CoPdGe (space group P4/nmm), on the lattice of IrPdGe by MS2 → DOS near E_F (about ±0.2 eV) 0.335 states/eV per atom, spin polarisation in the vicinity of the Fermi level -38.65 %, largest local spin magnetic moment μ_spin 1.289 μB
MoAg (space group Cmmm), +3% uniaxial strain along [100], other dimensions held by PBEsol → DOS near E_F (about ±0.2 eV) 0.719 states/eV per atom, avg. Fermi velocity v_F 5.451 10⁵ m/s
ReMnPt4Ga2 (space group R-3m) by WC → DOS near E_F (about ±0.2 eV) 0.796 states/eV per atom, spin polarisation in the vicinity of the Fermi level -6.06 %, largest local spin magnetic moment μ_spin 3.507 μB
Ta2VC3 (space group P-3m1) by RPBE → DOS near E_F (about ±0.2 eV) 0.413 states/eV per atom
ZrSeTe, sheet, -1% uniaxial strain in its plane, at right angles to a shortest lattice vector by PBEsol → DOS near E_F (about ±0.2 eV) 0.288 states/eV per atom, E_strained − E_unstrained 0.698 meV per atom, uniaxial stress (tension positive) -0.373 N/m
Ga2CO (space group P3m1) by optB86b-vdW → DOS near E_F (about ±0.2 eV) 0.128 states/eV per atom
Fe7Ni (space group P-6m2), -1% uniaxial strain along [0001] by PBEsol → DOS near E_F (about ±0.2 eV) 1.235 states/eV per atom, spin polarisation in the vicinity of the Fermi level -4.63 %, largest local spin magnetic moment μ_spin 0.874 μB, E_strained − E_unstrained 1.525 meV per atom, longitudinal stress in uniaxial tension (+) or compression (−) -4.635 GPa
BiSi3 (space group Im-3m), +1% biaxial strain in the (001) plane by r2SCAN → DOS near E_F (about ±0.2 eV) 0.533 states/eV per atom, E_strained − E_unstrained 2.340 meV per atom, average in-plane normal stress (+ tensile, − compressive) 1.895 GPa
ZrTiMo2Si4 (space group Pmm2), +2% uniaxial strain along [001], other dimensions held by PBEsol → DOS near E_F (about ±0.2 eV) 0.624 states/eV per atom
V2S2SeTe, sheet by PBEsol → DOS near E_F (about ±0.2 eV) 0.566 states/eV per atom, spin polarisation in the vicinity of the Fermi level -37.44 %, largest local spin magnetic moment μ_spin 0.649 μB
MnVP2 (space group Pmn21), -3% uniaxial strain along [100], other dimensions held by PBEsol → DOS near E_F (about ±0.2 eV) 0.762 states/eV per atom, E_strained − E_unstrained 9.554 meV per atom, longitudinal stress in uniaxial tension (+) or compression (−) -8.600 GPa
FeCo5 (space group P-3m1) by PBEsol → DOS near E_F (about ±0.2 eV) 1.106 states/eV per atom, spin polarisation in the vicinity of the Fermi level -66.58 %, largest local spin magnetic moment μ_spin 2.380 μB
RuPdIrSi6 (space group P3m1) by RPBE → DOS near E_F (about ±0.2 eV) 0.380 states/eV per atom
NbSF2 (space group P4/mmm) by PBEsol → DOS near E_F (about ±0.2 eV) 0.458 states/eV per atom, avg. Fermi velocity v_F 5.036 10⁵ m/s, Voigt–Reuss–Hill shear modulus 46.02 GPa, aggregate Young's modulus Y (VRH) 121.2 GPa, elastic tensor component C11 260.3 GPa, elastic tensor component C12 18.08 GPa
SnMoS2Se2 (space group P3m1) by LDA (remark: doubtful) → DOS near E_F (about ±0.2 eV) 0.247 states/eV per atom
WSiC2 (space group P63mc), -2.4% biaxial strain in the (10-10) plane by PBE → DOS near E_F (about ±0.2 eV) 0.447 states/eV per atom, E_strained − E_unstrained 20.11 meV per atom, average in-plane normal stress (+ tensile, − compressive) -11.16 GPa
RuVO4 (space group Cmmm) by PBE → DOS near E_F (about ±0.2 eV) 0.626 states/eV per atom
TaNbMo3Mn (space group R3m), on the lattice of TaNbV3Mn by LDA → DOS near E_F (about ±0.2 eV) 1.278 states/eV per atom
TiZrC2 (space group P4/nmm) by PBE (remark: doubtful) → DOS near E_F (about ±0.2 eV) 0.148 states/eV per atom
MoGa7 (space group Fm-3m) by WC → DOS near E_F (about ±0.2 eV) 0.710 states/eV per atom
BaSrAl7Ge (space group P4mm), +3% biaxial strain in the (001) plane, other dimensions held by PBE → DOS near E_F (about ±0.2 eV) 0.352 states/eV per atom, E_strained − E_unstrained 13.38 meV per atom, average in-plane normal stress (+ tensile, − compressive) 3.025 GPa
ZrWMo2N4 (space group P-3m1) by SCAN (remark: doubtful: the k-mesh, or the interpolation on it, may be too coarse) → DOS near E_F (about ±0.2 eV) 0.369 states/eV per atom
Ni3Fe (space group Fm-3m) by PBE (remark: doubtful) → DOS near E_F (about ±0.2 eV) 0.999 states/eV per atom, spin polarisation in the vicinity of the Fermi level -56.91 %
Hf2CoCuSn2 (space group P3m1) by PBEsol (remark: doubtful) → DOS near E_F (about ±0.2 eV) 0.154 states/eV per atom
B2 RuZr by WC → DOS near E_F (about ±0.2 eV) 0.299 states/eV per atom, avg. Fermi velocity v_F 6.347 10⁵ m/s
Ti4Al2CN (space group P-3m1), +2.25% biaxial strain in the (0001) plane by SCAN → DOS near E_F (about ±0.2 eV) 0.402 states/eV per atom
PtIr3GeSi3 (space group Pm), +2.4% uniaxial strain along [010] by WC → DOS near E_F (about ±0.2 eV) 0.314 states/eV per atom
R8 Ge by r2SCAN → DOS near E_F (about ±0.2 eV) 0.084 states/eV per atom
rock-salt ZrC (space group Fm-3m) by PBE → DOS near E_F (about ±0.2 eV) 0.153 states/eV per atom, avg. Fermi velocity v_F 5.596 10⁵ m/s, Drude plasma energy ħω_p averaged over directions 3.162 eV, direction-averaged ρλ 31.73 10⁻¹⁶ Ω m²
WCoIr (space group Imma) by r2SCAN → DOS near E_F (about ±0.2 eV) 0.937 states/eV per atom, spin polarisation in the vicinity of the Fermi level -27.51 %, largest local spin magnetic moment μ_spin 1.504 μB
Ge2NbSbTe5 (space group P3m1) by LDA → DOS near E_F (about ±0.2 eV) 0.655 states/eV per atom
ZrTaTi2Si4 (space group Cmmm) by revPBE → DOS near E_F (about ±0.2 eV) 0.573 states/eV per atom